With WC, we obtain for a neutral O-site vacancy in MnHfO3 (R3c, #161) (40-site supercell) a computed widest gap near the Fermi level of 0.739 eV and a computed gap between filled and empty levels of 0.739 eV.

With DFT (PBE), we obtain for a N-for-O substitution (site 4 of 4) in Re2MoO9 (Cmmm, #65) (substitution level 1/18) a density of states within about 0.4 eV of the Fermi level of 0.236 states/eV per atom.

With PBE+D3(BJ), we obtain for a two-dimensional (2D) nanosheet of SnMoS4 (Pmmn, #59) (layer count 1) a formation energy of -0.3 eV/atom.

Calculations on Ba2Sr3Ta2Nb2O15 (P3m1, #156) with SevenNet-l3i5+D3(BJ) (machine-learned potential) yield a formation energy of -3.0 eV/atom.

With DFT (PBEsol), we obtain for a sheet of Ge2P2Te (P-3m1) (2 layers) a density of states within about 0.2 eV of the Fermi level of 0.381 states/eV per atom.

With DFT (LDA), we obtain for a (111) surface slab of Fe3Ga (thickness of about 8 Å, with substitution of the outermost Fe by Mn) a density of states within about 0.2 eV of the Fermi level of 1.284 states/eV per atom, a spin polarisation near the Fermi level of -33.25 % and a largest spin moment on one atom of 3.218 μB.

Calculations on fluorite-type cobalt disilicide with PW91 yield a density of states within about 0.2 eV of the Fermi level of 0.339 states/eV per atom and a mean Fermi velocity of 7.540 10⁵ m/s.

In the lab, TiO2 (rutile, P42/mnm) shows an electron affinity of 4 eV (single crystal, derived from Au barrier height, assuming effective mass 9 m0, Au Schottky barrier). Calculations on a (10-11)-oriented titanium dioxide surface (P6_222, #180) (d_slab = 3.9 Å) with DFT (PBE) yield an electron affinity of 4.7 eV.

In experiments on Ga2O3 (R-3c), the smallest direct gap is 5.3 eV (α (corundum)). Calculations on alpha-Ga2O3 (R-3c) with GLLB-SC yield a computed smallest direct gap of 5.072 eV.

With HSE06@PBE, we obtain for cubic cesium lead bromide (Pm-3m, #221) a computed band gap of 2.1 eV.

Calculations on the (11-20) surface of InGaAlP3 (P3m1) (4.0 Å film) with DFT (PBEsol) yield a mean distance to the nearest neighbour of 2.326 Å, a distance between the film's outermost nuclei of 2.705 Å and a shortest distance between two atoms of 2.283 Å.

With PBE+D3(BJ), we obtain for a Sn-for-Ga substitution (site 2 of 2) in In2Ga2Se3Te (P3m1, #156) (substitution level 1/8) (remark: doubtful: the moment doesn't fit the electron count, so bands are partly filled on this k-mesh) a net spin moment of the cell of 0.556 μB and a largest spin moment on one atom of 0.073 μB.

Calculations on B substituting for C in Na2CO3 (C2/m) (1 in 8) with r²SCAN+rVV10 (remark: doubtful: it includes the strain energy of another functional's geometry) yield a substitution energy of -0.6 eV.

Calculations on a F-for-O substitution (site 1 of 2) in Pb2TiRuO6 (I4/m, #87) (with 16.7% fluorine) with DFT (r2SCAN) yield a density of states within about 0.4 eV of the Fermi level of 0.224 states/eV per atom, a spin polarisation near the Fermi level of -76.11 %, a net spin moment of the cell of 1 μB and a largest spin moment on one atom of 0.613 μB.

With SevenNet-l3i5+D3(BJ) (machine-learned potential), we obtain for a (110)-oriented CsRbFCl surface (P4mm, #99) (d_slab = 6.3 Å) a surface energy of 0.2 J/m2.

Calculations on a two-dimensional (2D) nanosheet of Cr2BrCl5 with DFT (PBEsol) (remark: doubtful) yield an ionization potential of 6.3 eV.

With DFT (PBEsol), we obtain for Ba2S3 (I4_1md, #109) a volume of 28 Å³/atom.

Calculations on Na2TaNbO6 (R3, #146) with DFT (PBEsol) yield a density of 5.808 g/cm³, a mean distance to the nearest neighbour of 2.020 Å, a lattice constant a of 5.492 Å, a lattice constant c of 13.65 Å and a mean distance from Na to its 6 nearest neighbours of 2.505 Å.

Calculations on a Cl-for-N substitution (next to 6 Ti) in Ti3CrN4 (Pm-3m, #221) (with 25% chlorine) with DFT (r2SCAN) yield a density of states within about 0.4 eV of the Fermi level of 0.458 states/eV per atom, a spin polarisation near the Fermi level of 14.64 %, a net spin moment of the cell of 3.615 μB and a largest spin moment on one atom of 3.227 μB.

Calculations on a (11-20)-oriented SrPbTe2 surface (R-3m, #166) (d_slab = 9.4 Å) with DFT (PBE) yield a mean distance to the nearest neighbour of 3.123 Å, a distance between the film's outermost nuclei of 7.290 Å and a shortest distance between two atoms of 3.064 Å.

Calculations on a (11-20)-oriented GeSi3C3Sn surface (P3m1, #156) (d_slab = 8.4 Å) with DFT (PBE) yield a mean distance to the nearest neighbour of 1.953 Å, a distance between the film's outermost nuclei of 8.445 Å and a shortest distance between two atoms of 1.768 Å.

Calculations on a two-dimensional (2D) nanosheet of tungsten diselenide with DFT (r2SCAN) (remark: doubtful) yield a work function of 5.1 eV.

With DFT (PBEsol), we obtain for a two-dimensional (2D) nanosheet of TiVS2Se2 a lattice constant a of 3.294 Å, a lattice constant b of 5.714 Å, a mean distance to the nearest neighbour of 2.401 Å, a height between the outermost atoms of 3.214 Å and a mean distance from V to its 6 nearest neighbours of 2.436 Å.

Calculations on P substituting for Se in MoSe2 (P63/mmc) (under -3% of biaxial strain in the (0001) plane, 6.25% P) with PBE+D3(BJ) yield a lattice constant a of 3.180 Å, a lattice constant c of 12.63 Å, a mean distance from the doped site to its 3 nearest neighbours of 2.391 Å and a change in volume per atom of -1.834 %.

Measurements on Y2O3 (Ia-3) find an electron affinity of 1.84 eV. Calculations on a (0001)-oriented yttrium oxide surface (R-3c, #167) (d_slab = 7.6 Å) with DFT (PBE) yield an electron affinity of 1.4 eV.

With DFT (r2SCAN), we obtain for a (11-20)-oriented hexagonal lanthanum oxide surface (P-3m1, #164) (d_slab = 7.8 Å) a surface energy of 1.1 J/m2.

With DFT (PBE), we obtain for Fe2Pd3Pt3 (Fmm2, #42) a volume of 15 Å³/atom.

With GLLB-SC, we obtain for a two-dimensional (2D) nanosheet of InGaSe2 (Cm, #8) (layer count 1) a computed smallest direct gap of 2.941 eV.

Calculations on a Cl-for-S substitution (site 6 of 6) in LiScS2 (P3m1, #156) (substitution level 1/18) with DFT (PBE) yield a lattice constant a of 3.965 Å, a lattice constant c of 19.84 Å, a mean distance from the doped site to its 3 nearest neighbours of 2.584 Å and a change in volume per atom of -0.740 %.

With DFT (PBEsol), we obtain for NaLaAg2Zn2 (Cm, #8) a density of states within about 0.2 eV of the Fermi level of 0.619 states/eV per atom.

With DFT (PBEsol), we obtain for the (0001) surface of Ru3Ga (P63/mmc) (10.8 Å film) a mean distance to the nearest neighbour of 2.602 Å, a distance between the film's outermost nuclei of 9.032 Å and a shortest distance between two atoms of 2.573 Å.

With DFT (r2SCAN), we obtain for Nb3CN2 (P-6m2, #187) a density of states within about 0.4 eV of the Fermi level of 0.372 states/eV per atom.